Computed values

| Compound | Symmetry | Theory | Result |
|---|---|---|---|
| Sc2In2AlN5 | #166 | PET-OMat-S+D3(BJ) (machine-learned potential) | stiffness matrix element C44 103.1 GPa; VRH Poisson's ratio 0.255; polycrystalline longitudinal elastic wave velocity vl 7.570 km s⁻¹; polycrystalline transverse sound velocity 4.342 km s⁻¹; Debye temperature (elastic) 641.4 K |
| Si5CGe4 | #160 | SevenNet-l3i5 (machine-learned potential) | stiffness matrix element C44 40.00 GPa; VRH Poisson's ratio 0.305; HV (empirical estimate) 5.551 GPa; polycrystalline longitudinal elastic wave velocity vl 5.902 km s⁻¹; polycrystalline transverse sound velocity 3.125 km s⁻¹; Debye temperature (elastic) 386.1 K |